DFT results

formula; space group; system; theory; result; observed
Bi2Mg3O6; C2/m; -; r²SCAN; "crystallographic density Dx 5.03 g/cm3; E_hull (compound itself excluded from the hull) 167 meV/atom; cohesive energy 4.47 eV atom⁻¹"; -
Mg2HfSn2Se8; P21; -; r²SCAN+rVV10; "crystallographic density Dx 5.45 g/cm3; E_hull (compound itself excluded from the hull) 44 meV/atom; cohesive energy 3.96 eV atom⁻¹"; -
B2 IrLu; -; -; r²SCAN; "crystallographic density Dx 16.35 g/cm3; E_hull (compound itself excluded from the hull) -89 meV/atom; cohesive energy 6.69 eV atom⁻¹; density of states at the Fermi level 0.32 per eV per atom"; -
ordered Ti3Sn0.0625Si0.9375; P-6m2, hexagonal; -; r²SCAN; "crystallographic density Dx 4.72 g/cm3; E_hull (compound itself excluded from the hull) 61 meV/atom; cohesive energy 5.11 eV atom⁻¹; density of states at the Fermi level 0.82 per eV per atom"; -
ordered Ga0.5Al0.5N; Pna21, orthorhombic; -; r²SCAN+rVV10; "crystallographic density Dx 4.78 g/cm3; E_hull (compound itself excluded from the hull) 2 meV/atom; cohesive energy 5.29 eV atom⁻¹"; -
MnFeCo2Ni2GaGe; P-4m2; -; r²SCAN; "crystallographic density Dx 8.49 g/cm3; cohesive energy 4.45 eV atom⁻¹; density of states at the Fermi level 0.46 per eV per atom"; -
BeO2Zn; I-42d, tetragonal; -; r²SCAN; "crystallographic density Dx 4.93 g/cm3; E_hull (compound itself excluded from the hull) 43 meV/atom; cohesive energy 5.00 eV atom⁻¹"; -
CuHg2BS4; I-4; -; r²SCAN; "crystallographic density Dx 6.53 g/cm3; E_hull (compound itself excluded from the hull) 35 meV/atom; cohesive energy 3.15 eV atom⁻¹"; -
AuC4Ca; Pmma, orthorhombic; -; r²SCAN; "crystallographic density Dx 5.65 g/cm3; E_hull (compound itself excluded from the hull) 69 meV/atom; cohesive energy 6.21 eV atom⁻¹; density of states at the Fermi level 0.25 per eV per atom"; -
Ni2P2Sc; Pnma, orthorhombic; -; r²SCAN; "crystallographic density Dx 5.26 g/cm3; E_hull (compound itself excluded from the hull) 48 meV/atom; cohesive energy 4.99 eV atom⁻¹; density of states at the Fermi level 0.59 per eV per atom"; -
Gd2MgO6Th; Cmc21, orthorhombic; -; r²SCAN; "crystallographic density Dx 7.76 g/cm3; cohesive energy 6.90 eV atom⁻¹"; -
FeRuGe3; P-4c2; -; r²SCAN; "crystallographic density Dx 8.57 g/cm3; E_hull (compound itself excluded from the hull) 119 meV/atom; cohesive energy 4.58 eV atom⁻¹"; -
As33Ga38; P31m, trigonal; -; r²SCAN+rVV10; "crystallographic density Dx 5.34 g/cm3; E_hull (compound itself excluded from the hull) 66 meV/atom; cohesive energy 3.39 eV atom⁻¹; density of states at the Fermi level 0.12 per eV per atom"; -
Co3Cu5C; P-3m1; no spin; r²SCAN; "crystallographic density Dx 9.00 g/cm3; cohesive energy 4.31 eV atom⁻¹; density of states at the Fermi level 1.122 per eV per atom"; -
Al2Fe3O12Si3; Cc, monoclinic; -; r²SCAN+U; "crystallographic density Dx 4.31 g/cm3; E_hull (compound itself excluded from the hull) -2 meV/atom"; Al2Fe3O12Si3 (almandite (garnet), Ia-3d): density = 4.25 g/cm³ (specific gravity of mineral)
CSn2Zr6; Fm-3m, cubic; -; r²SCAN; "crystallographic density Dx 7.17 g/cm3; cohesive energy 5.90 eV atom⁻¹; density of states at the Fermi level 0.344 per eV per atom"; -
Ga2Mo3O12; R-3, rhombohedral; -; r²SCAN; "crystallographic density Dx 3.70 g/cm3; E_hull (compound itself excluded from the hull) -5 meV/atom; cohesive energy 5.41 eV atom⁻¹"; -
Ti2Ta5Mo2Hg2B16; R-3m; -; r²SCAN; "crystallographic density Dx 10.77 g/cm3; E_hull (compound itself excluded from the hull) 70 meV/atom; cohesive energy 6.62 eV atom⁻¹; density of states at the Fermi level 0.27 per eV per atom"; -
MgRhSn2; C2/m, monoclinic; -; r²SCAN; "crystallographic density Dx 6.93 g/cm3; E_hull (compound itself excluded from the hull) -31 meV/atom; cohesive energy 3.85 eV atom⁻¹; density of states at the Fermi level 0.29 per eV per atom"; -
LaNiSb2; P4/nmm, tetragonal; -; r²SCAN; "crystallographic density Dx 7.42 g/cm3; E_hull (compound itself excluded from the hull) 45 meV/atom; cohesive energy 4.25 eV atom⁻¹; density of states at the Fermi level 0.64 per eV per atom"; -
CaMg3Te4; P-3m1, trigonal; -; r²SCAN+rVV10; "crystallographic density Dx 3.80 g/cm3; E_hull (compound itself excluded from the hull) 125 meV/atom; cohesive energy 3.34 eV atom⁻¹"; -
NdO4Ta; I41/a, tetragonal; -; r²SCAN; "crystallographic density Dx 7.97 g/cm3; E_hull (compound itself excluded from the hull) 12 meV/atom"; -
ordered MoTe1.5Se0.5; P3m1, trigonal; -; r²SCAN+rVV10; "crystallographic density Dx 7.44 g/cm3; E_hull (compound itself excluded from the hull) 21 meV/atom; cohesive energy 4.10 eV atom⁻¹"; -
B2Tc2Th; Fddd, orthorhombic; -; r²SCAN; "crystallographic density Dx 9.74 g/cm3; E_hull (compound itself excluded from the hull) 46 meV/atom; cohesive energy 6.57 eV atom⁻¹; density of states at the Fermi level 0.71 per eV per atom"; -
InSb3Se6; P21/m, monoclinic; -; r²SCAN+rVV10; "crystallographic density Dx 5.75 g/cm3; E_hull (compound itself excluded from the hull) 12 meV/atom; cohesive energy 3.10 eV atom⁻¹"; -
K3ScF6; C2/c; no spin; r²SCAN+rVV10; "crystallographic density Dx 2.87 g/cm3; cohesive energy 4.84 eV atom⁻¹"; -
B5LiO10Pb; P21/c, monoclinic; -; r²SCAN; "crystallographic density Dx 4.65 g/cm3; E_hull (compound itself excluded from the hull) 80 meV/atom; cohesive energy 5.99 eV atom⁻¹"; -
Al2Co3O8; R-3m, rhombohedral; -; r²SCAN; "crystallographic density Dx 4.96 g/cm3; E_hull (compound itself excluded from the hull) 144 meV/atom; cohesive energy 5.29 eV atom⁻¹; density of states at the Fermi level 0.25 per eV per atom"; -
GaIr4Sc5; Pmma, orthorhombic; -; r²SCAN; "crystallographic density Dx 10.44 g/cm3; E_hull (compound itself excluded from the hull) 8 meV/atom; cohesive energy 6.17 eV atom⁻¹; density of states at the Fermi level 0.18 per eV per atom"; -
Mg4NiO5; Fdd2, orthorhombic; -; r²SCAN; "crystallographic density Dx 4.14 g/cm3; E_hull (compound itself excluded from the hull) 86 meV/atom"; -
K3ScTe3; C2/m; -; r²SCAN+rVV10; "crystallographic density Dx 3.16 g/cm3; E_hull (compound itself excluded from the hull) 38 meV/atom; cohesive energy 3.40 eV atom⁻¹"; -
GeN2Sr; P21/c, monoclinic; -; r²SCAN; "crystallographic density Dx 5.14 g/cm3; E_hull (compound itself excluded from the hull) 30 meV/atom; cohesive energy 4.52 eV atom⁻¹"; -